Computed values

r2SCAN run on monoclinic La1 Li3 P1 Sb1 [P2/m] finished: net spin moment = 0.00 μ_B/atom